formula & case & method & HOMO level, with the atom-side vacuum level as zero [eV] & LUMO energy relative to the vacuum level on the atom's side [eV] \\
\hline
Ir adatom on monolayer 1H-MoS$_2$ (free-standing, one S vacancy in the upper face) under 6% biaxial tension & landing site when arriving from above, periodic 80-atom sheet & r2SCAN+rVV10 & -5.67 & -5.47 \\
single Rh atom on free-standing monolayer 1H-WS$_2$ with a V_WS3 vacancy complex (one W and three neighbouring S, cut from the upper face) & landing site when arriving from above, periodic 77-atom sheet & r2SCAN+rVV10 & -5.55 & -5.26 \\
isolated Al atom on substrate-free 1H-MoS$_2$ single layer with a through-thickness S divacancy, one S atom missing from each face at the same lateral site & adsorption site, 79-atom periodic sheet & r2SCAN+rVV10 & -5.65 & -4.85 \\
isolated Bi atom on substrate-free 1H-MoS$_2$ single layer with a through-thickness S divacancy, one S atom missing from each face at the same lateral site & adsorption site, 79-atom periodic sheet & r2SCAN+rVV10 & -5.66 & -5.29 \\
one Cu atom on free-standing monolayer 1H-WSe2 with two Se vacancies, one in each face and as close as they can be & where it lands, in a periodic sheet of 79 atoms & r2SCAN+rVV10 & -4.50 & -4.09 \\
one Fe atom on free-standing monolayer 1H-MoSe2 with two Se vacancies, one in each face and as close as they can be & where it lands, in a periodic sheet of 79 atoms & HSE06+rVV10 on r2SCAN+rVV10 geometries & -5.23 & -4.13 \\
one Bi atom on a free-standing pristine MoTe$_2$ monolayer with the trigonal prismatic 1H structure & adsorption site, 63-atom periodic sheet & HSE06+rVV10 on r2SCAN+rVV10 geometries & -5.07 & -3.74 \\
one Ag atom on free-standing single-layer h-BN with a one-ring hole of six atoms, mono-H-terminated at its 6 rim atoms & adsorption site, 72-atom periodic sheet & HSE06+rVV10 on r2SCAN+rVV10 geometries & -4.57 & -3.11 \\
one Ca atom on a defect-free, freestanding hexagonal SiO$_2$ bilayer & adsorption site, 84-atom periodic sheet & r2SCAN+rVV10 & -2.99 & -2.35 \\
one Hf atom on free-standing monolayer 1H-MoSe2 with two Se vacancies, one in each face and as close as they can be & where it lands, in a periodic sheet of 79 atoms & HSE06+rVV10 on r2SCAN+rVV10 geometries & -5.40 & -3.85 \\
lone potassium adatom on suspended monolayer 1H-MoSe$_2$ with a molybdenum monovacancy & adsorption site, 80-atom periodic sheet & HSE06+rVV10 on r2SCAN+rVV10 geometries & -4.62 & -3.87 \\
one Pt adatom on freestanding perfect h-BN monolayer with the in-plane lattice expanded by 2% biaxially & adsorption site, 72-atom periodic sheet & HSE06+rVV10 on r2SCAN+rVV10 geometries & -5.86 & -2.93 \\